DFT results

amorphous SiO2 with 4.1 OH/nm², reaction O-[C3H9Si]* + ZnEt2 → O-ZnEt* + [C3H9Si]Et (ZnEt2 = diethylzinc) at a full inhibitor layer of (dimethylamino)trimethylsilane (bound by SiMe3(NMe2) + H* → SiC3H9* + C2H7N; 2.8 per nm²), 1.45 nm² supercell, gas pressure 10 Pa / transition-state theory on r²SCAN+rVV10 (remark: not checked against measurements; one patch of a glass that a learned potential made; the slab has a lower form; with estimated vibrations) / log10 of the net rate per site in s⁻¹ at 150 °C, ignoring competing reactions: -18.9 / log10 of the net rate per site in s⁻¹ at 250 °C, ignoring competing reactions: -15.6 / log10 of the net rate per site in s⁻¹ at 350 °C, ignoring competing reactions: -13.3
the gas-phase dissociation SnMe3F⁻ → SnMe2F⁻ + CH3 / ωB97M-V//ωB97X-D3(BJ) (remark: not checked against measurements; the ion is at best metastable; a dipole-bound anion wouldn't show in this basis) / ΔE of dissociation at 0 K: 0.64 eV
Mo(110) (clean surface), reaction TaCl5 → TaCl4* + Cl* at a full inhibitor layer of aniline (bound by aniline → C6H6N* + ½ H2; 2.6 per nm²), less one molecule per cell,, 1.54 nm² supercell, gas pressure 10 Pa / transition-state theory on optB88-vdW//r²SCAN+rVV10 (remark: not checked against measurements; with estimated vibrations) / lg(k/s⁻¹) for the reaction starting from the adsorbed state, 400 °C: 7.1
PhSH adsorbed on amorphous Si3N4 with 4.3 NH2 and 4.3 NH per nm², adsorbed as the whole molecule, 0.86 per square nanometre / r²SCAN+rVV10 (remark: one small patch, and a learned potential made the glass; the surface is metastable, as it has a lower form) / E_def,surf: 0.05 eV / deformation energy of the adsorbate: 0.12 eV / interaction energy of the deformed adsorbate and surface: -0.98 eV / nonlocal vdW term of the adsorption energy: -0.42 eV
a free-standing (111) film of 5 cation layers cut from non-polar orthorhombic (Pbcn) HfO2, indexed on a 4.9 × 5.7 × 5.2 Å cell, with 2 H2O taken up on each face per 48 Å² cell / one-shot HSE06 on r²SCAN+rVV10 orbitals and geometries (remark: not checked against measurements; sensitive to the arrangement of H) / change in ionization potential relative to the bare film (from the bulk VBM, averaged over both surfaces): -0.10 eV
H/Si(110) surface, H-covered everywhere but the reaction site, reaction Cl* + H* → HCl(g) (recombinative desorption) at two top atoms that surface each other across a trough (Si-Cl and Si-H), A = 1.25 nm² per surface cell / transition-state theory on r²SCAN+rVV10 (remark: this method missed its lab check on barriers; the products lie above the transition state) / log10 k (k in s⁻¹) at 400 °C: -7.5 / log10 k (k in s⁻¹) at 600 °C: -2.5 / log10 k (k in s⁻¹) at 800 °C: 0.6 / log10 k (k in s⁻¹) at 1000 °C: 2.8
gaseous PO2(OH), name: hydroxodioxophosphorus / B2GP-PLYP-D3(BJ)//ωB97X-D3(BJ) (remark: not checked against measurements) / vertical IP: 12.57 eV / adiabatic ionization potential: 12.03 eV / E(neutral) − E(anion) with both at the neutral equilibrium geometry: 0.29 eV / adiabatic electron affinity: 1.33 eV / anion VDE: 2.61 eV
polar orthorhombic (Pca21) HfO2 with Zr on 50% of the cation sites, with the dopants filling adjacent cation planes in turn, normal to the polar phase's b axis, stress-free, Hf16Zr16O64 cell, lowest unconstrained path found for polarization reversal in 32 formula units / HSE06 on r²SCAN+rVV10 geometries (remark: not checked against measurements) / switching barrier E_b: 69.6 meV per formula unit
Ir(111) with one Ir atom 4.4 Å below the surface replaced by Si / RPBE on rescaled rev-vdW-DF2 geometries (remark: the same calculation in rev-vdW-DF2 missed its lab check on pure metals) / Si_Ir defect formation energy with chemical potentials from solid Si and solid Ir: -0.25 eV
reaction Ru(tmm)(CO)3* → Ru(CO)3* + tmm* on Ru(0001) precovered with 7.5 NH per nm², 1.59 nm² cell, tmm: trimethylenemethane / rev-vdW-DF2 (remark: this method missed its lab check on clean surfaces' barriers; the barrier may be too high, as the path starts above the reactants' lowest state; DFT didn't follow the whole path) / reaction barrier measured from the adsorbed reactant: 1.67 eV / apparent activation energy relative to the gas-phase reactant: -0.98 eV
a-InGaZnO4 (cooling rate 3 K/ps), O atom (bonded to 2 In, 1 Ga and 1 Zn; 3.57 Å from the defect) at an O vacancy holding two H (charge +2; as one H on metal and a hydroxyl; the missing O was bonded to 1 In, 1 Ga and 1 Zn; nearest metals In at 2.0 Å, Ga at 2.0 Å, Zn at 2.5 Å, Zn at 2.9 Å and Ga at 2.9 Å) / HSE06 on r²SCAN geometries (remark: such values missed their lab check; a learned potential made the glass; the sign means little, as η is near 1) / electric quadrupole coupling constant C_Q of the O-17 nucleus: -2.34 MHz
W_1 on Rh(100) / PBEsol (remark: the same calculation in r2SCAN+rVV10 missed its lab check on metal adatoms; the adatom is metastable, as it's lower once it enters or rearranges the surface) / E_b of the adatom relative to the free atom (negative = bound): -8.163 eV
amorphous phase of Al2SiO5, one N2 molecule, most stable site in a single supercell, center 2.49 Å from the nearest unperturbed host atom, shortest guest–host distance d(N–O) = 2.60 Å, static / r²SCAN+rVV10 (remark: a learned potential made the glass; bonds of the glass change; counted from a lower form of the glass) / net molecular charge (Bader): -0.07 e / internuclear distance of the molecule's bond: 1.114 angstrom / maximum atomic displacement of the glass: 0.66 angstrom / glass strain energy: 0.24 eV
complexation of aqueous [ZrF(OH)3(H2O)2] by HF to form [ZrF2(OH)2(H2O)2] with loss of H2O / PBE0-D3(BJ)/SMD//B3LYP-D4 with no outer waters (remark: not checked against measurements, and ωB97M-V/SMD's mean absolute error on binding constants is 8.1 log units) / log_10 K (25 °C): 11.1
the reactant complex of the gas-phase oxidative addition Rh(acac)(CO) + HI → RhH(acac)I(CO), singlet; acac: acetylacetonate / ωB97X-D3(BJ) / I-H bond length (bond that breaks during the reaction): 1.61 angstrom / Mayer bond order of the I–H bond broken in the reaction: 0.95 / Rh-I bond distance (bond that forms during the reaction): 2.58 angstrom / Mayer bond order of the new Rh–I bond made by the reaction: 0.61 / Rh-H bond distance (bond that forms during the reaction): 3.14 angstrom / Mayer bond order of the new Rh–H bond made by the reaction: 0.00
gas-phase dissociative ionization e⁻ + AlMe2(NHMe) → AlMe(NHMe)⁺ + CH3 + 2 e⁻ / r²SCAN-D4//ωB97X-D3(BJ) (remark: not checked against measurements) / thermodynamic energy threshold E_thr at 0 K: 9.73 eV
vanadium–indium neutral-atom pair in isolation, lowest electronic state found, unrestricted calculation / scalar-relativistic MP2 (remark: less sure, as one determinant describes the pair poorly; unlike r2SCAN's) / twice the total spin projection (2S_z) at 1.6 Å: 6
Ba-doped polar orthorhombic ZrO2 (Pca2₁) with Ba on 3.12% of cation sites and charge-compensating vacancies on 1.56% of O sites, (001) film, +1% biaxial strain, one Zr31BaO63 SQS / r²SCAN+rVV10 / effective CN of Ba: 7.0 / mean bond length around Ba: 2.609 angstrom / effective CN of Zr: 6.6 / mean bond length around Zr: 2.149 angstrom / effective CN of O: 3.3 / mean bond length around O: 2.150 angstrom
Y5Ru2 [C2/c, no. 15], r2SCAN-optimized geometry with lattice parameters b < c < a / LAK / ⟨v_F⟩: 2.23 ×10⁵ m/s
the gas-phase dissociation SiCl2(NH2) → SiCl(NH2) + Cl / B2GP-PLYP-D3(BJ)//ωB97X-D3(BJ) (remark: not checked against measurements) / ΔE_diss(0 K): 2.70 eV
adsorbed H atom on the Al-terminated RuAl(100) surface precovered with 20.5 O atoms/nm², in-plane cell area 1.07 nm² / r²SCAN+rVV10//rev-vdW-DF2 (remark: the same calculation in rev-vdW-DF2 missed its lab check on clean surfaces; the surface itself rearranges; an adsorbed state may be short-lived; the layer has a lower arrangement that the search missed; may include a further rebuilding of the surface) / E_form (ref. H2(g)): -0.71 eV / shift in adsorption energy vs. the clean surface (positive if weaker): -0.61 eV
the gas-phase ligand exchange Ir(acac)(CO)2 + Si2H6 → IrH(CO)2 + CH3C(O)CHC(CH3)OSiH2SiH3, acac: acetylacetonate / ωB97X-D3(BJ) / ΔS_TS (298 K, 1 bar, singlet, step 1 of 2, vs. separated reactants): -156.8 J/(mol K) / zero-point correction to the barrier measured from the separated reactants for step 1 of 2 on the singlet pathway: 0.8 kJ mol⁻¹
NiSi [Pnma, no. 62], MnP prototype, lattice parameters b < a < c, [001] compression with the remaining stresses relaxed to zero / r2SCAN (remark: not well converged with the k-mesh, so an early peak may not be real) / compressive Cauchy stress at a compressive strain of 10%: 9.36 GPa
*CH2CO → *CHCO + *H over Co(0001) / r²SCAN+rVV10//rev-vdW-DF2 (remark: not checked against measurements) / reaction energy with each species adsorbed separately: -0.62 eV